Calculated properties

Crystal	Space group	Case	Method	Result
hexagonal Ti₃Se₄	P6₃/m	Ge-for-Ti substitution, 1/12 substitution	r²SCAN	cell length a 9.988 angstrom; lattice parameter c 3.634 angstrom; doped-site bond distance d_avg, averaged over the 6 nearest neighbours 2.710 angstrom; lattice volume change on a per-atom basis 3.295 %
CaH2PbO2Br2	Cm	-	r²SCAN	cell length a 11.49 angstrom; lattice parameter b 3.939 angstrom; lattice parameter c 7.368 angstrom